Calculated properties

crystal, space group, system, theory, remark, result
ordered Mg0.75Cd0.25Te, No. 215, "cadmium-site carbon, an ordered alloy", DD-RSH-CAM, "spin-orbit coupling matters here, and is left out", trap level Et − Ev (1-/2-) 2.85 eV; trap depth Ec − Et (1-/2-) 0.51 eV
bixbyite In2O3, -, "defect pair of indium-site tin and an oxygen monovacancy, on the In site with 6 O neighbours at a mean 2.19 Å, net spin 1 μB at charge +2 and 0 μB at charge +1", DD-r2SCAN, one charge is never the lowest (negative U); the pair isn't bound at some charges, trap level Et − Ev (2+/1+) 2.58 eV; trap depth Ec − Et (2+/1+) 0.94 eV